Calculated properties

Sc-Rh-Ga compound ScRh2Ga3 (#63); DFT-r2SCAN; ρλ along the worst axis 21.9 ×10⁻¹⁶ Ω m²
NaAg2TcCl8 (P2/m); r2SCAN+rVV10; ρλ along the worst axis 782 ×10⁻¹⁶ Ω m²
titanium ruthenium telluride (Ti6RuTe2) (#189); DFT-r2SCAN; ρλ along the worst axis 36.9 ×10⁻¹⁶ Ω m²
SrAlSi (P-6m2); DFT-r2SCAN; ρλ along the worst axis 35.3 ×10⁻¹⁶ Ω m²
strontium iridium germanide (SrIr4Ge6) (#121); DFT-r2SCAN; ρλ along the worst axis 206 ×10⁻¹⁶ Ω m²
lanthanum rhodium zinc silicide (La3Rh2Zn2Si4) (#71); DFT-r2SCAN; ρλ along the worst axis 25.0 ×10⁻¹⁶ Ω m²; current spin polarisation P 7 %
Mn-Rh-Cu-In compound MnRh4CuIn2 (#123); DFT-r2SCAN; ρλ along the worst axis 13.9 ×10⁻¹⁶ Ω m²
Cr-Ni-Pd compound CrNiPd3 (#15); DFT-r2SCAN; ρλ along the worst axis 23.9 ×10⁻¹⁶ Ω m²
Li6Ir2Ga (R-3m); DFT-r2SCAN; ρλ along the worst axis 32.0 ×10⁻¹⁶ Ω m²
Ti-Ta compound Ti5Ta (#8); DFT-r2SCAN; ρλ along the worst axis 22.0 ×10⁻¹⁶ Ω m²
TiVSb (I4/mmm); DFT-r2SCAN; ρλ along the worst axis 28.7 ×10⁻¹⁶ Ω m²
La2Cu2Sn3 (Cmcm); DFT-r2SCAN; ρλ along the worst axis 104 ×10⁻¹⁶ Ω m²
AgZn8 (I4/mmm); DFT-r2SCAN; ρλ along the worst axis 7.89 ×10⁻¹⁶ Ω m²
SrPt3Ge (Cmcm); DFT-r2SCAN; ρλ along the worst axis 45.1 ×10⁻¹⁶ Ω m²
La-Nb-Ru compound LaNb2Ru2 (#139); DFT-r2SCAN; ρλ along the worst axis 17.3 ×10⁻¹⁶ Ω m²
Ba2Sn2Sb3 (C2/m); r2SCAN+rVV10; ρλ along the worst axis 189 ×10⁻¹⁶ Ω m²